DFT results

Crystal  Method  Remark  Result
FeCoB metallic glass (atomic ratio Fe:Co:B = 74:14:12)  DFT-r2SCAN  a learned potential made the glass  volumetric mass density 7.635 g/cc; mean coordination number ⟨r⟩ 12.4; bond length (mean) 2.513 Å; formation energy E$_{f}$ 0.0473 eV atom⁻¹
a-Sn–Si–In–Mg–O (18.8 at.% Sn, 10.4 at.% Si, 2.8 at.% In, 2.8 at.% Mg and 65.3 at.% O)  r²SCAN+rVV10  a learned potential made the glass  volumetric mass density 5.055 g/cc; elastic modulus 94.3 GPa; mean cation coordination number 5.14; bond length (mean) 1.962 Å; formation energy E$_{f}$ -2.16 eV atom⁻¹
amorphous Al50Si45Zr5 oxynitride with 33% N  r²SCAN+rVV10  a learned potential made the glass  volumetric mass density 3.061 g/cc; elastic modulus 163 GPa; mean cation coordination number 4.33; bond length (mean) 1.796 Å; formation energy E$_{f}$ -2.42 eV atom⁻¹
a-B–Al–O–N (24.8 at.% B, 19.5 at.% Al, 34 at.% O and 21.7 at.% N)  r²SCAN+rVV10  a learned potential made the glass  volumetric mass density 2.520 g/cc; elastic modulus 110 GPa; mean cation coordination number 3.58; bond length (mean) 1.640 Å; formation energy E$_{f}$ -2.09 eV atom⁻¹
a-Al–Si–O (26.4 at.% Al, 11.3 at.% Si and 62.3 at.% O)  r²SCAN+rVV10  a learned potential made the glass  volumetric mass density 2.934 g/cc; elastic modulus 117 GPa; mean cation coordination number 4.43; bond length (mean) 1.761 Å; formation energy E$_{f}$ -3.11 eV atom⁻¹
FeCoTaP metallic glass (atomic ratio Fe:Co:Ta:P = 51:18:17:14)  DFT-r2SCAN  a learned potential made the glass  volumetric mass density 9.793 g/cc; mean coordination number ⟨r⟩ 12.4; bond length (mean) 2.622 Å; formation energy E$_{f}$ -0.0958 eV atom⁻¹
amorphous Si78Mg22 oxynitride with 43% N  r²SCAN+rVV10  a learned potential made the glass  volumetric mass density 2.845 g/cc; elastic modulus 147 GPa; mean cation coordination number 4.12; bond length (mean) 1.781 Å; formation energy E$_{f}$ -2.09 eV atom⁻¹
a-Al–Hf–O (18.6 at.% Al, 17.9 at.% Hf and 63.6 at.% O)  r²SCAN+rVV10  a learned potential made the glass  volumetric mass density 6.792 g/cc; elastic modulus 158 GPa; mean cation coordination number 5.52; bond length (mean) 1.979 Å; formation energy E$_{f}$ -3.48 eV atom⁻¹
a-Hf–In–Sn–Zn–O (11.3 at.% Hf, 11.3 at.% In, 7.5 at.% Sn, 7.5 at.% Zn and 62.3 at.% O)  r²SCAN+rVV10  a learned potential made the glass  volumetric mass density 7.474 g/cc; elastic modulus 118 GPa; mean cation coordination number 5.60; bond length (mean) 2.092 Å; formation energy E$_{f}$ -2.38 eV atom⁻¹
a-GeSbTe (atomic ratio Ge:Sb:Te = 32:27:41)  r²SCAN+rVV10  a learned potential made the glass  volumetric mass density 5.661 g/cc; elastic modulus 28.4 GPa; mean coordination number ⟨r⟩ 2.99; bond length (mean) 2.742 Å; formation energy E$_{f}$ 0.0744 eV atom⁻¹
a-Zr–Hf–Si–O (24.3 at.% Zr, 6.3 at.% Hf, 2.7 at.% Si and 66.7 at.% O)  r²SCAN+rVV10  a learned potential made the glass  volumetric mass density 6.002 g/cc; elastic modulus 135 GPa; mean cation coordination number 6.26; bond length (mean) 2.099 Å; formation energy E$_{f}$ -3.62 eV atom⁻¹
a-Al–Y–Hf–O (16.4 at.% Al, 12.6 at.% Y, 9.2 at.% Hf and 61.8 at.% O)  r²SCAN+rVV10  a learned potential made the glass  volumetric mass density 5.598 g/cc; elastic modulus 135 GPa; mean cation coordination number 5.65; bond length (mean) 2.088 Å; formation energy E$_{f}$ -3.58 eV atom⁻¹
amorphous Si74Mg26 oxynitride with 32% N  a learned potential  -  volumetric mass density 2.658 g/cc; number density (ρ$_{N}$) 79.80 atoms/nm³; mean cation coordination number 4.173
a-Ta–La–Ti–O (13.9 at.% Ta, 12.9 at.% La, 6.3 at.% Ti and 66.8 at.% O)  r²SCAN+rVV10  a learned potential made the glass  volumetric mass density 6.682 g/cc; elastic modulus 79.2 GPa; mean cation coordination number 6.38; bond length (mean) 2.213 Å; formation energy E$_{f}$ -3.41 eV atom⁻¹
a-Ti–La–Ge–O (17.9 at.% Ti, 10.2 at.% La, 7 at.% Ge and 65 at.% O)  r²SCAN+rVV10  a learned potential made the glass  volumetric mass density 4.763 g/cc; elastic modulus 92.0 GPa; mean cation coordination number 5.87; bond length (mean) 2.131 Å; formation energy E$_{f}$ -3.15 eV atom⁻¹
a-SbTeSe (atomic ratio Sb:Te:Se = 10:36:54)  r²SCAN+rVV10  a learned potential made the glass  volumetric mass density 5.198 g/cc; elastic modulus 18.1 GPa; bond length (mean) 2.628 Å; formation energy E$_{f}$ 0.0401 eV atom⁻¹